Formula & System & Theory & Remark & Result \\
\hline
gaseous GaF3(OMe2) & name: (dimethyl ether)trifluorogallium & G0W0@ωB97X-D3(BJ)//ωB97X-D3(BJ) & not checked against measurements & binding energy of occupied level 14 (counted from the highest, with levels of like energy grouped) 35.1 eV; binding energy of occupied level 15 (counted from the highest, with levels of like energy grouped) 35.3 eV \\
gaseous ZnMe(dmae) & name: (2-dimethylaminoethoxo)(methyl)zinc & G0W0@ωB97X-D3(BJ)//ωB97X-D3(BJ) & not checked against measurements & binding energy of occupied level 14 (counted from the highest, with levels of like energy grouped) 16.5 eV; binding energy of occupied level 15 (counted from the highest, with levels of like energy grouped) 17.0 eV; binding energy of occupied level 16 (counted from the highest, with levels of like energy grouped) 17.1 eV; binding energy of occupied level 17 (counted from the highest, with levels of like energy grouped) 19.4 eV; binding energy of occupied level 18 (counted from the highest, with levels of like energy grouped) 21.2 eV; binding energy of occupied level 19 (counted from the highest, with levels of like energy grouped) 21.3 eV \\
gaseous GaCl2(OiPr) & name: dichloro(isopropoxo)gallium & G0W0@ωB97X-D3(BJ)//ωB97X-D3(BJ) & not checked against measurements & binding energy of occupied level 14 (counted from the highest, with levels of like energy grouped) 17.2 eV; binding energy of occupied level 15 (counted from the highest, with levels of like energy grouped) 19.6 eV; binding energy of occupied level 16 (counted from the highest, with levels of like energy grouped) 22.8 eV; binding energy of occupied level 17 (counted from the highest, with levels of like energy grouped) 24.7 eV; binding energy of occupied level 18 (counted from the highest, with levels of like energy grouped) 24.9 eV; binding energy of occupied level 19 (counted from the highest, with levels of like energy grouped) 25.4 eV \\
gaseous Mg(NEtMe)2 & name: bis(ethylmethylamido)magnesium & G0W0@ωB97X-D3(BJ)//ωB97X-D3(BJ) & not checked against measurements & binding energy of occupied level 14 (counted from the highest, with levels of like energy grouped) 24.0 eV; binding energy of occupied level 15 (counted from the highest, with levels of like energy grouped) 26.7 eV \\
gaseous MgPhCl & name: chloro(phenyl)magnesium & G0W0@ωB97X-D3(BJ)//ωB97X-D3(BJ) & not checked against measurements & binding energy of occupied level 14 (counted from the highest, with levels of like energy grouped) 23.9 eV; binding energy of occupied level 15 (counted from the highest, with levels of like energy grouped) 26.1 eV \\